DFT results

compound & symmetry & system & theory & specific surface energy [J/m2] \\
\hline
NaYBi & I4/mmm & (001) surface, 8.3 Å film & PET-OMAD-S (machine-learned potential) & 0.2 \\
BaSbBr & Fdd2 & (010) surface, 7.7 Å film & PET-OMat-S+D3(BJ) (machine-learned potential) & 0.4 \\